Calculations on an individual Mn adatom on Ag(111) at +1.5% (tensile) in-plane biaxial strain with r2SCAN+rVV10 yield a distance to the nearest Ag atom (at the easiest hop's saddle) of 2.59 Å, a height above the clean surface's outermost atom (at the easiest hop's saddle) of 1.99 Å, a Bader charge (at the easiest hop's saddle) of 0.55 e and a magnitude of its Hirshfeld spin moment (at the easiest hop's saddle) of 5.00 μB. With r2SCAN ΔSCF, we obtain for an In atom (with a share of the trapped electrons; neighbours O at 2.13, 2.27, 2.28, 2.34 and 2.43 Å; nearest metal In at 2.88 Å; 1.66 Å from the defect) at an O vacancy (charge 0; the missing O was bonded to 3 In; nearest metals In at 1.3 Å, In at 1.7 Å, In at 3.4 Å, Zn at 3.5 Å and In at 3.5 Å) in amorphous In-Zn oxide (In:Zn = 2:1) (remark: not checked against measurements; a learned potential made the glass; the structure isn't a minimum in HSE06; it may ionize in a larger cell; includes a lasting rearrangement of the glass) a core-level In 3d binding-energy shift (relative to its element's mean in the defect-free film) of -0.56 eV. Calculations on a Ti atom (bonded to 4 O) of intact adsorbed Ti(OiPr)4 on pristine copper (111) substrate (0.67 nm⁻² coverage) with r2SCAN ΔSCF on r2SCAN+rVV10 geometries (remark: not checked against measurements; less sure for a transition metal in a compound) yield a core-level Ti 2p3/2 binding-energy shift (relative to Ti bonded to 4 O in gaseous Ti(OiPr)4, after adding the adsorbate-free surface's work function) of -1.06 eV, an initial-state part of the Ti 2p3/2 shift (relative to Ti bonded to 4 O in gaseous Ti(OiPr)4, after adding the adsorbate-free surface's work function) of 2.18 eV and a final-state (screening) part of the Ti 2p3/2 shift (relative to Ti bonded to 4 O in gaseous Ti(OiPr)4, after adding the adsorbate-free surface's work function) of -3.24 eV. Calculations on CH3 adsorbed on Ru(0001) precovered with 1.3 cod per nm² (1.59 nm² cell, cod: 1,5-cyclooctadiene) with rev-vdW-DF2 yield a shortest bond from adsorbate C to surface Ru of 2.28 Å and a longest C-H bond length within the adsorbate of 1.13 Å. Calculations on the short-circuited TiN(111)/wz-Al0.67Sc0.33N(0001)/TiN(111) heterostructure with each electrode terminated by its Ti plane (8 cation planes thick, ordered alloy with zigzag chains of the rarer cation, rock-salt TiN strained to fit the film, abrupt single-domain model, polarized from bottom to top, with one added N atom in the layer of cation plane 2 from the bottom, one per 55 Å², neutral cell, planes counted from the interface that the polarization points away from) with r2SCAN+rVV10 (remark: not checked against measurements; the electrode is strained by up to 5.6%) yield a density of states at the Fermi level in cation plane 1 of 0.079 per eV per cation, a density of states at the Fermi level in cation plane 2 of 0.0045 per eV per cation, a density of states at the Fermi level in cation plane 3 of 0.00068 per eV per cation, a density of states at the Fermi level in cation plane 4 of 8.9e-05 per eV per cation, a density of states at the Fermi level in cation plane 5 of 0.00021 per eV per cation and a density of states at the Fermi level in cation plane 6 of 0.00099 per eV per cation. With rev-vdW-DF2, we obtain for an ordered monolayer of the carboxylic acid C12H25NO2 (R-COOH → RCOO* + ½ H2, R = 11-aminoundecyl) on pristine (110) facet of Mo (4.09 molecules/nm², 2 per cell) (remark: not checked against measurements) a work function of the uncoated surface of 4.84 eV. Calculations on Ga on Al's site next to La on Al's site in alpha-Al2O3 in R-3c (charge +1, spin 1/2, about C1 symmetry, nucleus: La with 10 O at 2.14 to 3.04 Å, part of the defect, 4.16 Å from the atom with the most spin) with DD-PBE0 on HSE06 geometries yield a net spin on the atom (in its Voronoi cell) of 0.020 electrons. Calculations on Mg_Ga–H_i in GaP (gallium phosphide) (charge 0, Cs symmetry, atom: the defect's H, with 1 P and 1 Mg as neighbours) with r²SCAN (remark: the cell may be too small) yield a bond angle P-H-Mg of 151 degrees. Calculations on the gas-phase protolysis Cu(dmap)2 + HCOOH → Cu(HCOO)(dmap) + Hdmap (Hdmap: 1-dimethylamino-2-propanol, dmap: 1-dimethylamino-2-propoxide) with ωB97X-D3(BJ) yield a Cu-O distance (reacting bond in the first reactant) of 1.88 Å, a Cu-O Mayer bond order (reacting bond in the first reactant) of 1.17, a Hirshfeld charge on the Cu in the first reactant of 0.57 e, a H-O distance (reacting bond in the second reactant) of 0.97 Å and a H-O Mayer bond order (reacting bond in the second reactant) of 0.95. With rev-vdW-DF2, we obtain for the reaction Ni(dmap)2(g) + CH3CH(CH3)OH(g) → Ni(s) + CH3C(CH3)O(g) + 2 HCN(g) + 2 CO(g) + 6 CH4(g) (dmap: 1-dimethylamino-2-propoxide) (remark: this method missed its lab check, putting depositions too far uphill) an electronic reaction energy of 2.84 eV, a reaction free energy with each gas at 1 bar (200 °C) of -5.01 eV, a reaction free energy with each gas at 1 bar (300 °C) of -6.45 eV and a reaction free energy with each gas at 1 bar (400 °C) of -7.88 eV. With HISS + one-dimensional multiphonon theory with HSE06 coupling, we obtain for P_O in ZnO (zinc oxide) (N↑ − N↓ equivalent to 1 μB at q = 0 and 0 μB at q = -1) (remark: the carrier changes its orbital on the way; other routes probably dominate; such values missed their lab check badly, and real capture can be far faster) a direct multiphonon capture cross-section at 300 K (electron capture at charge 0) of 1.4e-18 cm². Calculations on Ti on Hf's site next to a vacancy of Si in HfSiO4 in I41/amd (charge -3, spin 1/2, about Cs symmetry, nucleus: Hf with 8 O at 1.92 to 2.36 Å, 4.5 Å from the atom with the most spin) with DD-PBE0 on HSE06 geometries (remark: the isotropic part lacks core polarization) yield an isotropic ¹⁷⁷Hf hyperfine coupling a of 4.48 MHz and an axial ¹⁷⁷Hf hyperfine coupling b (A∥ = a + 2b) of 0.52 MHz. Calculations on the bond-breaking step that turns adsorbed CH3N(CH2)CH2CH2N into adsorbed CH2N(CH2)CH2CH2N plus hydrogen adatom on Co/Si-terminated CoSi2(110) with r2SCAN+rVV10//rev-vdW-DF2 (remark: the same calculation in rev-vdW-DF2 missed its lab check) yield an activation barrier from the adsorbed reactant of 1.08 eV. Calculations on an Al atom (bonded to 4 O at 1.71 to 1.86 Å; 1.7 Å from the defect's centre; 1.9 Å into the amorphous Al2O3 from the interface) at an O dangling bond (backed by two Al) (charge -1; 1.6 Å into the amorphous Al2O3 from the interface) in a stack of non-crystalline Al2O3 on top of a single MoS2 monolayer with PBEsol ΔSCF on HSE06+D3(BJ) geometries (remark: atoms' shifts narrowly missed their lab check; one small model of the interface; the frozen core made Al's shifts 12% off in test molecules) yield a core-level Al 2p binding-energy shift (relative to the same atom without the defect) of -1.36 eV, an initial-state part of the Al 2p shift (relative to the same atom without the defect) of -1.32 eV and a final-state (screening) part of the Al 2p shift (relative to the same atom without the defect) of -0.04 eV. With r²SCAN, we obtain for a Ga atom (with a share of the trapped electrons; neighbours O at 1.91, 1.96 and 1.99 Å; nearest metal Zn at 2.46 Å; 1.59 Å from the defect) at an O vacancy (charge 0; the missing O was bonded to 2 Ga and 1 Zn; nearest metals Ga at 1.6 Å, Zn at 1.8 Å, Ga at 2.3 Å, Ga at 2.5 Å and Zn at 3.4 Å) in amorphous Ga-Zn oxide (Ga:Zn = 2:1) (remark: not checked against measurements; a learned potential made the glass; with the core hole its sign may differ) an initial-state Ga 1s binding-energy shift (relative to its element's mean in the defect-free film) of -0.11 eV and an initial-state Ga 1s binding-energy shift (relative to the same atom without the defect) of -0.20 eV. With r2SCAN ΔSCF on r2SCAN+rVV10 geometries, we obtain for a surface Ga atom (bonded to 3 As, and to Cl of the adsorbate; 0.7 Å below the adsorbate-free surface's top heavy atom) beside intact adsorbed Cl2 on bare, unpassivated (110) In0.5Ga0.5As (0.69 nm⁻² coverage) (remark: its lab check passed, but had no case like this; the alloy is an ordered stand-in; at best metastable, as a reacted form is lower) a core-level Ga 2p3/2 binding-energy shift (relative to the substrate's own line) of 0.26 eV, an initial-state part of the Ga 2p3/2 shift (relative to the substrate's own line) of 0.09 eV and a final-state (screening) part of the Ga 2p3/2 shift (relative to the substrate's own line) of 0.17 eV. Calculations on titanium impurity atoms dissolved in trigonal V2N (divanadium nitride) in P-31m (Δμ_i ≤ 0 and vacancy E_f ≥ 0 as the only bounds on the rich limits, no limits from other compounds) with PBEsol on r2SCAN geometries (remark: not checked against measurements; this route is in doubt) yield an equilibrium activation energy of diffusion as an interstitial, from its most stable site (V-rich) of 6.75 eV and an equilibrium activation energy of diffusion as an interstitial, from its most stable site (N-rich) of 8.43 eV. Calculations on Sr_In in rhombohedral ZnInGaO4 (indium gallium zinc oxide) in R3m (ordered structure, charge state -1, phonon-carrier scattering neglected, defect concentration 1×10²⁰ cm⁻³, directionally averaged) with PBEsol (partly with r2SCAN force constants) + T-matrix and Boltzmann transport (remark: the same calculation in r2SCAN missed its lab check on dopants that give free carriers; the defect's scattering is probably a little low; the real, disordered material conducts heat much less well) yield a lattice thermal conductivity at 300 K (free paths limited by boundaries to 20 nm) of 5.25 W/(m K), a lattice thermal conductivity at 300 K (free paths limited by boundaries to 100 nm) of 9.22 W/(m K) and a lattice thermal conductivity at 300 K (free paths limited by boundaries to 1000 nm) of 15.3 W/(m K). Calculations on Hf_Al in AlN (aluminum nitride) (charge -1, spin 1, about Cs symmetry, nucleus: Al with 4 N at 1.87 to 1.90 Å, 3.07 Å from the atom with the most spin) with HSE (remark: the ground state is unsure) yield a quadrupole coupling eQVzz/h of ²⁷Al of -1.36 MHz, a field-gradient asymmetry η of 0.04, a net spin on the atom (in its Voronoi cell) of 0.015 electrons, a net s spin on the atom (in its PAW sphere) of 0.003 electrons and a net d spin on the atom (in its PAW sphere) of 0.005 electrons. With r²SCAN, we obtain for B on C's site next to Cl on C's site in 4H-SiC in P63mc (4H polytype, charge -2, on the C site with 4 Si at 1.88 to 1.90 Å and the C site with 4 Si at 1.89 Å) (remark: such values missed their lab check) an initial-state C 1s binding-energy shift from the perfect crystal (one atom 4.7 Å from the defect's centre) of -0.60 eV and an initial-state C 1s binding-energy shift from the perfect crystal (one atom 5.6 Å from the defect's centre) of -0.71 eV. With optB88-vdW on rev-vdW-DF2 geometries, we obtain for an ordered monolayer of the carboxylic acid C13H10O2 (R-COOH → RCOO* + H*, R = biphenyl-4-yl, H* on a surface anion) on pristine (-111) facet of monoclinic-phase ZrO2 (4.51 molecules/nm², 2 per cell) (remark: this kind of calculation missed its lab check; such changes were mostly too negative) a change in work function on coating (the step in the vacuum level, with no band bending) of -1.98 eV. Calculations on the reaction Cu(hfac)(cod)* → Cu(CF3C(O)CC(CF3)O)(cod)* + H* on Al-terminated θ-CuAl2(001) precovered with 21.9 Cu per nm² (1.83 nm² cell, cod: 1,5-cyclooctadiene, hfac: hexafluoroacetylacetonate) with harmonic transition-state theory on optB88-vdW//rev-vdW-DF2 (remark: the same calculation in rev-vdW-DF2 missed its lab check on clean surfaces' barriers; the barrier may be far too high, as the path may not begin at the reactant's lowest pose; counts from the reactant's rearranged layer; the top may be too high, as its layer is in a higher form than the reactant's; the layer is metastable; may be too fast, as any rise to the separated fragments isn't counted) yield a log10 of the reaction probability per collision from the gas (300 °C) of 0.0. Calculations on the etch step (*O)2SiCl2 + HCl(g) → (*O)SiCl3 + *OH (HCl breaking the Si-O back bond; once the site has reacted with 1 HCl) on α-cristobalite SiO2(101) surface with 4.9 single silanols/nm² (periodic slab with a lateral area of 1.63 nm²) with HSE06-D3(BJ)//r2SCAN+rVV10 with a ωB97M-V cluster correction (remark: r2SCAN+rVV10 missed its lab check on barriers) yield an activation barrier (from the adsorbed state) of 1.92 eV, a transition-state energy (relative to the separated reactants) of 1.49 eV and a reverse barrier of 0.76 eV. With r2SCAN+rVV10, we obtain for a single Pt atom adsorbed on monolayer 1T-PtS2 a distance to the nearest S atom (at the easiest hop's saddle) of 2.31 Å, a height above the clean surface's outermost atom (at the easiest hop's saddle) of 1.29 Å, a Bader charge (at the easiest hop's saddle) of 0.14 e and a magnitude of its Hirshfeld spin moment (at the easiest hop's saddle) of 0.00 μB. Calculations on Pt_Si–Zn_Si in Si (silicon) (charge -1, spin 1/2, about Cs symmetry, nucleus: Si with 3 Si at 2.33 to 2.35 Å and 1 Zn at 2.35 Å, 3.9 Å from the atom with the most spin) with DD-PBE0 on HSE06 geometries (remark: sensitive to the k-mesh) yield a net spin on the atom (in its Voronoi cell) of 0.057 electrons. Calculations on an O atom (neighbours Ga at 1.93 Å (which has 5 O), Ga at 1.99 Å (5 O), Ga at 2.03 Å (4 O), In at 2.28 Å (5 O); 2.35 Å from the defect) at an O vacancy (charge 0; the missing O was bonded to 1 In and 2 Ga; nearest metals Ga at 1.6 Å, Ga at 1.8 Å, In at 2.5 Å, Ga at 3.0 Å and Zn at 3.2 Å) in a-In–Ga–Zn–O with cation ratio In:Ga:Zn = 1:3:2 with r2SCAN ΔSCF (remark: not checked against measurements; a learned potential made the glass) yield a core-level O 1s binding-energy shift (relative to its element's mean in the defect-free film) of 0.19 eV. With binary-encounter-Bethe (BEB) theory on G0W0 levels//ωB97X-D3(BJ), we obtain for gaseous BHMe2 (name: dimethylborane) (remark: this method missed its lab check) a peak total electron-impact ionization cross section of 8.82 Å². With CCSD(T)//ωB97X-D3(BJ), we obtain for the gas-phase dissociative electron attachment e⁻ + AlCl2(StBu) → AlCl2 + StBu⁻ (remark: not checked against measurements) a thermochemical threshold energy at 0 K of 1.81 eV. With PBEsol ΔSCF on r2SCAN+rVV10 geometries, we obtain for a surface Hf atom (bonded to 4 O and 2 F, and to N of the adsorbate; 1.0 Å below the adsorbate-free surface's top heavy atom) beside intact adsorbed N2H4 on fluorinated m-HfO2(001) with 7.6 bridging F/nm² (0.95 nm⁻² coverage) (remark: its lab check passed, but had no case like this; one of several forms of this termination; the surface is metastable, as it has a lower form; less sure for a transition metal in a compound) a core-level Hf 4f7/2 binding-energy shift (relative to the substrate's own line) of 0.12 eV. With rev-vdW-DF2//r2SCAN+rVV10, we obtain for the reaction Et* → CH2=CH2* + H* (ligand's decomposition on a metal; following C2H6 → Et* + H) on clean rhodium (111) surface (0.99 nm² slab cell) (remark: its electronic state is in doubt; r2SCAN+rVV10's magnetism here may be an artefact) an activation barrier of 0.38 eV and a reverse barrier of 0.63 eV. With HSE, we obtain for aluminum on the silicon site near the interface of SiO2 on polar-face Al0.25Ga0.75N (a-SiO2/Al0.25Ga0.75N(000-1) N-face, interface 2, 1.3 Å into the a-SiO2, site bonded to 1 N and 3 O) (remark: one site in one model; shallow levels aren't counted) a stable charge with the Fermi level at the VBM of Al0.25Ga0.75N of 1 e and a stable charge with the Fermi level at the CBM of Al0.25Ga0.75N of -1 e. With r²SCAN, we obtain for S bound to the W vacancy in cubic WN (tungsten mononitride) in Pm-3m (S coordinated by 3 W and 3 N, host N displaced from the lattice sites) a vibrational energy ħω of S in the fixed host (lowest of three modes) of 27 meV, a vibrational energy ħω of S in the fixed host (middle of three modes) of 44 meV and a vibrational energy ħω of S in the fixed host (highest of three modes) of 69 meV.